Computed values

A-La₂O₃, N–Y defect pair (NO–YLa); HSE06 hybrid DFT; spin magnetic moment in the 0 charge state: 1 μ_B; spin magnetic moment in the -1 charge state: 0 μ_B
SnVO(PO4) (P-1), (010) surface, ending in half a plane of O over V; r²SCAN+U; position of filled surface states above the valence band edge: 0.17 eV; half the trace of the surface stress tensor (tensile positive): -0.1 N/m